formula & space group & theory & result & measured \\
\hline
La$_2$GeI$_2$ & P$\bar{3}$m1 & DFT (r2SCAN) & density 5.10 g/cm³; energy above competing phases -25 meV/atom; cohesive energy 4.36 eV/atom & - \\
AgScSe$_2$ & P2$_1$/m & DFT (r2SCAN) & density 4.92 g/cm³; cohesive energy 4.21 eV/atom & AgScSe2 (orthorhombic, AgErSe2 type, P212121): density = 5.33 g/cm³ (X-ray density) \\
K$_2$Mn$_2$FeS$_4$ & Ccce & DFT (PBE) & density 3.11 g/cm³; cohesive energy 3.83 eV/atom & - \\
MnNi$_6$BeTe & Amm2 & r²SCAN+rVV10 & density 7.92 g/cm³; energy above competing phases 58 meV/atom; cohesive energy 4.55 eV/atom; states at Fermi level 0.68 per eV per atom & - \\